DFT results

| Crystal | Symmetry | Case | Theory | Remark | Result | measured |
|---|---|---|---|---|---|---|
| NiMo5Ir2 | P-4m2 | - | DFT-PBEsol | - | formation energy -0.07 eV per atom | - |
| Ta-Pt-Ni compound TaPt2Ni | #139 | - | DFT-HSE06 | - | polycrystalline longitudinal elastic wave velocity vl 4.943 km s⁻¹; aggregate shear-wave velocity VS 2.604 km s⁻¹; Debye temperature from elastic constants 356.6 K | - |
| Li2ZnBr2I2 | #1 | uniaxially strained by +2% along [010] | SG4 | - | mh* (harmonic average over directions) 1.086 mₑ; ΔE vs. the undeformed cell 0.315 meV per atom; uniaxial stress (tension positive) 0.186 GPa | - |
| V-Ir-Zn compound V2Ir3Zn | #123 | P = 1.5 GPa | PBEsol+SOC | - | electronic density of states near the Fermi level (within about 0.2 eV) 0.924 states/eV per atom | - |
| Zr2I5Br | #38 | - | B3LYP | - | theoretical smallest valence-to-conduction band gap at the same k-point 1.196 eV | - |
| C10H4F2O2Te | #62 | - | rVV10 | - | theoretical energy band gap 2.37 eV | - |
| Mo-Co compound MoCo | #221 | - | DFT-PBEsol | not the ground state | electronic density of states near the Fermi level (within about 0.2 eV) 1.772 states/eV per atom; mean carrier speed at the Fermi energy 2.976 10⁵ m/s; spin polarisation of the electronic states near the Fermi level -33.58 %; elastic stiffness coefficient c11 152.6 GPa; elastic stiffness coefficient c12 299.9 GPa; elastic stiffness coefficient c44 110.9 GPa | - |
| TiIrRhAl | I-4m2 | - | PET-MAD-S 1.6 (machine-learned potential) | - | GH 90.10 GPa; aggregate Young's modulus Y (VRH) 235.0 GPa; elastic stiffness coefficient c11 295.4 GPa; elastic stiffness coefficient c12 138.6 GPa; elastic stiffness coefficient c13 161.2 GPa; elastic stiffness coefficient c33 287.9 GPa | - |
| In2Al5P3As4 | #160 | - | DFT-PBEsol | - | electron effective mass 0.33 mₑ | - |
| Pt-Cu-Al compound PtCu3Al6 | #156 | under biaxial strain of -1.2% in the (0001) plane | DFT-PBEsol | - | electronic density of states near the Fermi level (within about 0.2 eV) 0.280 states/eV per atom; ΔE vs. the undeformed cell 3.775 meV per atom; direction-averaged in-plane stress σip (positive for tension) -3.330 GPa | - |
| Ni-Cu compound Ni2Cu3 | #71 | - | MACE-MPA-0 (machine-learned potential) | - | cell volume per atom 11.5 Å³ per atom | - |
| Ti-Ir compound Ti5Ir | #12 | - | PET-MAD-S 1.6 (machine-learned potential) | - | cell volume per atom 16.4 Å³ per atom | - |
| Co-Ni-Ag-Al compound Co2Ni2AgAl5 | #10 | P = 6 GPa | SevenNet-0 (machine-learned potential) | - | cell volume per atom 12.3 Å³ per atom | - |
| HfCuF6 (hafnium copper fluoride) | #148 | - | DFT-PBEsol | - | net magnetic moment μ 0.12 μB per atom | - |
| Mn-Hg-Ga compound Mn2HgGa | #123 | - | PBEsol+SOC | - | electronic density of states near the Fermi level (within about 0.2 eV) 0.631 states/eV per atom; max. atomic spin moment ms 2.836 Bohr magnetons; largest magnitude of the atomic orbital moment μL 0.010 Bohr magnetons | - |
| CsUAgSe3 (cesium uranium silver selenide) | #63 | - | r²SCAN+SOC | - | electronic density of states near the Fermi level (within about 0.4 eV) 0.331 states/eV per atom; max. atomic spin moment ms 2.015 Bohr magnetons; largest magnitude of the atomic orbital moment μL 1.012 Bohr magnetons | - |
| Mn-Pd compound MnPd | #123 | P = 12 GPa | DFT-PBEsol | not the ground state | mean carrier speed at the Fermi energy 5.046 10⁵ m/s; spin polarisation of the electronic states near the Fermi level -46.67 %; max. atomic spin moment ms 3.633 Bohr magnetons | MnPd (CuAuI type, P4/mmm) at ambient pressure: ordered moment = 4.4 μB (for Mn, 298 K, neutron diffraction) |
| Ag2HgSnSTe3 | #8 | under biaxial strain of +1.6% in the (010) plane | PBEsol0 | - | theoretical energy band gap 0.99 eV | - |
| CoPtPd2Si5 | P3m1 | +3% uniaxial strain along [0001] | DFT-r2SCAN | - | mean transverse normal strain -1.093 % | - |
| HfTiCu | P4/nmm | +0.75% biaxial strain in the (110) plane | DFT-r2SCAN | - | lattice constant a 3.066 Å; c lattice constant 10.81 Å; mass density 9.473 g cm⁻³; mean NN distance 2.721 Å; minimum first-shell distance around Hf 2.856 Å; maximum first-shell bond length around hafnium 3.429 Å | - |
| Fe-Pt-Ni compound FePt6Ni | #123 | under biaxial strain of +2% in the (001) plane | SevenNet-l3i5 (machine-learned potential) | - | ΔE vs. the undeformed cell 8.259 meV per atom; direction-averaged in-plane stress σip (positive for tension) 4.268 GPa | - |
| Ag2Sb2MnSe6 | #12 | lattice parameters set to Ag2Sb2MnS6 values | DFT-r2SCAN | - | polycrystalline longitudinal elastic wave velocity vl 4.367 km s⁻¹; aggregate shear-wave velocity VS 2.142 km s⁻¹; Debye temperature from elastic constants 259.2 K | - |
| Na5H4F | #166 | under biaxial strain of +1% in the (0001) plane | DD-r²SCANH | - | theoretical smallest valence-to-conduction band gap at the same k-point 7.075 eV | - |
| hexagonal hafnium diboride | - | - | DFT (LDA) | - | electronic density of states near the Fermi level (within about 0.2 eV) 0.102 states/eV per atom | - |